[DFT-PBE] SrCa5SnGeO2 (Amm2) (remark: doubtful: it includes the strain energy of another functional's geometry): energy of mixing from Sr6SnGeO2 and Ca6SnGeO2 in the P4/mmm structure = 9.029 meV/atom